When face-centered cubic metallic silver is calculated with DFT (LDA), the Fermi velocity averaged over the Fermi surface is 14.31 10⁵ m/s and the energy with respect to the hexagonal close-packed structure is -6.52 meV per atom.